Simulation summary

Task: estimate the ωB97X-D3(BJ) result for the protonolysis reaction Ga(C2H5)2I(g) + HI(g) → Ga(C2H5)I2(g) + C2H6(g).
Answer: bond length r(Ga–C) (reactant 1, reacting bond) 1.96 Å, Mayer bond order of the first reactant's reacting gallium–carbon bond 1.03, Hirshfeld charge of Ga in the first reactant 0.46 e, reacting H-I bond distance in reactant 2 1.61 Å and MBO(H–I) for the reacting bond in the second reactant 0.99

Task: estimate the r2SCAN with HSE06 band edges + a polaron self-interaction correction result for the Zr_Al defect in ordered In0.25Al0.75P in P-43m, #215 (atomically ordered alloy) (remark: this method missed its lab check on levels).
Answer: zero-phonon energy for hole capture at a centre of charge 0 1.58 eV, Franck–Condon shift for hole capture at charge 0 0.13 eV and PL band width W(300 K) for hole capture by the 0 state 0.20 eV

Q: What does rev-vdW-DF2 give for the band of the antisymmetric C-H stretch of CH3 bonded to N (the higher in wavenumber of 2 such; 6 modes per cell) at the reacting site after the step B-O-H* + Hf(NMe2)4 → B-O-Hf(NMe2)3* + HNMe2 (earlier: BCl3 binds at O-H and loses Cl as HCl, then H2O replaces the grafted group's Cl with OH, releasing HCl (twice)) on α-cristobalite SiO2(101) with 4.9 single silanols per nm² (1.6 nm² cell) (remark: not checked against measurements; the product may have lower forms)?
A: The per-cell infrared absorption intensity for light polarized normal to the surface is 28 km/mol.

Q: What does RPBE on rescaled PBEsol geometries give for a freestanding 1 nm thick membrane with (111) surface orientation, made of Ni (nickel) in Fm-3m, #225 (5-atomic-layer-thick film)?
A: The Fermi-level DOS per atom is 1.80 states/(eV atom).

Task: estimate the r2SCAN meta-GGA result for an O atom (bonded to 2 In, 1 Ga and 1 Zn; 2.79 Å from the defect) at an O vacancy with one H 3.8 Å away (charge -1; as H on metal; the missing O was bonded to 1 Ga and 2 Zn; the metals nearest to the vacant site are In at 1.6 Å, In at 1.8 Å, Zn at 1.9 Å, Zn at 3.5 Å and In at 3.6 Å) in non-crystalline In–Ga–Zn oxide with [In]:[Ga]:[Zn] = 5:1:3 (remark: not checked against measurements; a learned potential made the glass; it may ionize in a larger cell; metals trap two of the electrons, and in HSE06 such forms are almost never as stable as charge +1; without the cell's charged background, about 0.2 eV higher per unit of positive charge; with the core hole its sign may differ).
Answer: initial-state O 1s core-level shift (CLS) from the mean O binding energy in the defect-free film -0.01 eV and initial-state O 1s core-level shift (CLS) from the same atom's binding energy in the pristine structure 0.03 eV

Task: estimate the PBEsol on HSE06 geometries result for the Li_Zr defect in monoclinic zirconia in P2_1/c, #14 (charge -2, spin 1/2, about C1 symmetry, nucleus: Zr with 7 O at 2.03 to 2.25 Å, 2.17 Å from the atom with the most spin) (remark: this charge is never the stable one; the isotropic part lacks core polarization).
Answer: anisotropic component (A∥ − A_iso)/2 of the ⁹¹Zr hyperfine tensor 0.48 MHz

Q: What does LAK on r2SCAN geometries give for an In atom (bonded to 6 O and 1 H; to 6 O without the defect; 2.06 Å from the defect) at an O vacancy holding one H (charge +1; as H on metal; the missing O was bonded to 3 In and 1 Zn; nearest metals In at 1.8 Å, In at 2.0 Å, Zn at 2.2 Å, In at 2.4 Å and In at 3.4 Å) in amorphous In-Zn mixed oxide with a molar In-to-Zn ratio of 5:1 (remark: such values missed their lab check, which had only other elements; a learned potential made the glass; includes a lasting rearrangement of the glass; the sign means little, as η is near 1)?
A: The QCC C_Q for In-115 is -226 MHz.

Task: estimate the HSE06 hybrid DFT result for a vanadium substitutional on Al in wurtzite aluminum nitride in P6_3mc, #186 (charge -1, spin 3/2, about C1 symmetry, nucleus: Al with 4 N at 1.83 to 1.91 Å, 3.11 Å from the atom with the most spin) (remark: the isotropic part lacks core polarization).
Answer: ²⁷Al isotropic hyperfine coupling constant 6.09 MHz and ²⁷Al dipolar hyperfine coupling b (A_∥ = a_iso + 2b) -0.52 MHz

Task: estimate the rev-vdW-DF2 on r2SCAN+rVV10 geometries result for the reaction B-O + HCl → B-Cl + H-O of one molecule with one B-O bond in Si30B8O72 glass (a borosilicate with cation ratio B:Si = 4:15) (for cleavage of one typical 1.36 Å bond between the B under attack (bound to 3 O) and the departing O (bound to 1 B and 1 Si, bond angle 143°)) (remark: not checked against measurements; the glass is a bond-switching model).
Answer: energy of the pre-reaction complex relative to the gas-phase molecule and the bare glass -0.05 eV

Task: estimate the harmonic transition-state theory on rev-vdW-DF2 result for the reaction Si2H6* + F* → SiH3SiH2* + HF* on Si-terminated IrSi(011) (axes b < a < c) precovered with 5.1 F per nm² (A = 1.57 nm²) (remark: this method missed its lab check on clean surfaces' barriers; a bond is so stretched that an adsorbate may be little more than its pieces; the barrier may be too high, as the path starts above the reactants' lowest state; the saddle has no imaginary mode on a rigid slab; DFT didn't follow the whole path).
Answer: log10 of the reverse reaction rate per site in s⁻¹ at unit coverages and 300 °C -6.2

Task: estimate the r2SCAN meta-GGA result for a Zn atom (bonded to 4 O; 2.90 Å from the defect) at interstitial H (charge -1; as a hydroxyl; nearest metals Zn at 2.4 Å, Zn at 2.4 Å, Ga at 2.5 Å, Zn at 2.9 Å and Zn at 3.1 Å) in amorphous Ga-Zn mixed oxide with a molar Ga-to-Zn ratio of 1:2 (remark: such values missed their lab check; a learned potential made the glass; metals trap two of the electrons, and in HSE06 such forms are almost never as stable as charge +1; includes a lasting rearrangement of the glass; the sign means little, as η is near 1).
Answer: ⁶⁷Zn NMR quadrupolar coupling parameter C_Q 19.1 MHz and quadrupolar asymmetry parameter η_Q 0.92

Task: estimate the r2SCAN ΔSCF result for the Si_Y-V_O associate in cubic yttrium oxide in Ia-3, #206 (charge +1, on the Y site with 6 O at 2.25 to 2.33 Å, atom: Y with 5 O at 2.20 to 2.29 Å, 2.4 Å from the defect) (remark: such values missed their lab check, which had only other elements).
Answer: ΔE_B(Y 3d) relative to the same site in the perfect lattice 0.37 eV, Y 3d BE shift referenced to the mean over Y sites in the pristine host 0.34 eV, initial-state Y 3d binding-energy shift with respect to the corresponding site in the pristine crystal 0.58 eV and ΔE_B(Y 3d) due to final-state effects (vs. the same site in the pristine host) -0.21 eV

Q: What does r2SCAN+rVV10//rev-vdW-DF2 give for IrH(CO)4(ads) → Ir(CO)4(ads) + H(ads) on Ir(111) at an O precoverage of 7.8 nm⁻² (A = 1.03 nm²) (remark: the same calculation in rev-vdW-DF2 missed its lab check on clean surfaces' barriers; the layer rearranges into a higher form than its reference, and a lower one may exist)?
A: The E_TS − E(gas-phase reactant) is -1.66 eV.

Task: estimate the HSE06 hybrid DFT result for the Sr_Hf-H_i associate in monoclinic hafnium oxide (charge 0, spin 1/2, about C1 symmetry, nucleus: H with 1 O at 0.97 Å, 1 Hf at 2.36 Å and 1 Sr at 2.75 Å, part of the defect, 3.88 Å from the atom with the most spin) (remark: this charge is never the stable one).
Answer: smallest-magnitude principal value of the ¹H hyperfine tensor -0.93 MHz, median-magnitude eigenvalue of A(¹H) -1.07 MHz and ¹H principal hyperfine coupling constant (largest in magnitude) 1.98 MHz

Q: What does HISS give for the Ca_Ga-V_Ga associate in beta-gallium oxide (4-fold O-coordinated Ga site (mean distance 1.84 Å) and 4-fold O-coordinated Ga site (mean distance 1.84 Å), total magnetic moment 4 μB for q = +2 and 3 μB for q = +1, metastable configuration for q = +1) (remark: it has rearranged away from the named sites; one charge is never the lowest (negative U); the same atoms are lower as another defect; the spin is unsure; such values missed their lab check)?
A: The lattice relaxation energy in charge state +2, starting from the relaxed structure of charge state +1 is 1.44 eV, the dimensionless Huang–Rhys coupling constant S for the defect relaxing in charge state +2 from its charge +1 geometry is 36, the ħΩ (charge +2, +2/+1 configuration coordinate) is 35 meV, the lattice relaxation energy in charge state +1, starting from the relaxed structure of charge state +2 is 1.50 eV, the dimensionless Huang–Rhys coupling constant S for the defect relaxing in charge state +1 from its charge +2 geometry is 34 and the ħΩ (charge +1, +2/+1 configuration coordinate) is 39 meV.

Task: estimate the ωB97M-V//ωB97X-D3(BJ) result for the protonolysis reaction SiHFI2(g) + HF(g) → SiF2I2(g) + H2(g) (remark: this method missed its lab check on activation energies).
Answer: enthalpy of activation at 298 K (singlet pathway, from separated reactants) 126.7 kJ mol⁻¹

Task: estimate the r2SCAN+rVV10//rev-vdW-DF2 result for MoO2Br2 on tetragonal MoSi2(112), Si-terminated, precovered with CH3 (6.5 nm⁻²) (A = 1.24 nm²) (remark: the same calculation in rev-vdW-DF2 missed its lab check on clean surfaces; the surface itself rearranges; the layer rearranges into a higher form than its reference, and a lower one may exist; it may split as it lands; an adsorbed state may be short-lived; the layer has a lower arrangement that the search missed; may include a further rebuilding of the surface).
Answer: adsorption energy penalty vs. the clean surface (positive = weaker binding) 1.47 eV

Q: What does a mean-field microkinetic model on RPBE//rev-vdW-DF2 (worse than guessing on published processes) give for thermal atomic layer deposition of Al3Ta from Ta(CH3)3Cl2, followed by Al(CH3)2Cl and then H2, on the Al-terminated Al3Ta(110) surface (doses: 10 Pa for 2 s then 100 Pa for 10 s then 100 Pa for 10 s, with 5 s purges) (remark: this model missed its lab check; growth from the precursor alone may be false; the model has no sink for the precursor's carbon, so any that stays limits growth; saturation is unsure, as dense layers rebuild the surface; the cycles deposit an excess of the co-reactant's metal, with solid C favoured; not yet steady)?
A: The net growth per cycle (GPC) of Al at 400 °C is 42 atoms/nm².

Q: What does LAK with a full core hole on r2SCAN geometries give for an O atom (neighbours Ga at 1.85 Å (which has 4 O), Ga at 1.95 Å (5 O), Zn at 2.10 Å (4 O), In at 2.24 Å (5 O); 2.92 Å from the defect) at an O vacancy (charge +2; the missing O was bonded to 2 In and 1 Ga; nearest metals In at 2.6 Å, In at 2.6 Å, Zn at 2.8 Å, In at 2.9 Å and Ga at 3.1 Å) in amorphous InGaZnO4 (cooled at 270 K/ps) (1 eV broadening, energy scale calibrated to ZnO's measured peak) (remark: such values missed their lab check; a learned potential made the glass)?
A: The oxygen K-edge XAS onset (0.25 Mb cross-section threshold) is 532.57 eV, the O K-edge XAS centroid (528–548 eV) is 538.71 eV, the O K-edge XAS peak position (1st of 3 peaks) is 534.7 eV, the O K-edge XAS peak position (peak 2 of 3) is 540.3 eV and the O K-edge absorption peak energy (3rd of 3 peaks) is 542.9 eV.

Q: What does harmonic transition-state theory on RPBE//rev-vdW-DF2 give for the reaction AlI* + H* → Al* + HI* on Al/Cu-terminated θ-CuAl2(101) (remark: only an estimate, as no saddle converged)?
A: The log₁₀(k_1/s⁻¹), forward step, per site with θ = 1 for each adsorbed reactant, T = 200 °C is -6.3, the log₁₀(k_1/s⁻¹), forward step, per site with θ = 1 for each adsorbed reactant, T = 300 °C is -2.8, the log₁₀(k_1/s⁻¹), forward step, per site with θ = 1 for each adsorbed reactant, T = 400 °C is -0.4 and the log10 of the reverse reaction rate per site in s⁻¹ at unit coverages and 300 °C is 10.4.

Q: What does DFT (PBEsol) give for CuSbP2Se6 monolayer, CuInP2S6 structure type (in a form with the mobile ion in the middle plane, moved towards the phosphorus, on the polar form's lattice) (remark: not checked against measurements)?
A: The total energy minus that of the polar form is 40.96 meV per 10-atom cell.

Task: estimate the PBE0-D3(BJ)//ωB97X-D3(BJ) result for Sn(CH3)4 + SiHCl → Sn(SiHClCH3)(CH3)3 (insertion, gas phase).
Answer: 298 K reaction enthalpy -248.4 kJ mol⁻¹

Q: What does harmonic transition-state theory on rev-vdW-DF2 give for Rh(hfac)(CO)2* → Rh(hfac)(CO)* + CO* on Rh(111) with 23.5 B atoms nm⁻² preadsorbed (1.57 nm² cell, hfac: hexafluoroacetylacetonate) (remark: this method missed its lab check on clean surfaces' barriers; the surface itself rearranges; the layer has a lower arrangement that the search missed; the barrier may be too high, as the path starts above the reactants' lowest state; the search may have missed a lower arrangement of the layer; may be too fast, as any rise to the separated fragments isn't counted)?
A: The lg(k_fwd/s⁻¹) at 200 °C is 6.4, the lg(k_fwd/s⁻¹) at 300 °C is 7.5 and the lg(k_fwd/s⁻¹) at 400 °C is 8.2.

Q: What does LAK on r2SCAN geometries give for an O atom (bonded to 3 In; 3.54 Å from the defect) at interstitial H (charge +1; as a hydroxyl; nearest metals In at 2.7 Å, In at 2.7 Å, In at 2.7 Å, In at 3.2 Å and In at 3.8 Å) in non-crystalline In2O3 (remark: such values missed their lab check; a learned potential made the glass; the structure isn't a minimum in HSE06)?
A: The electric quadrupole coupling constant C_Q of the O-17 nucleus is 5.31 MHz.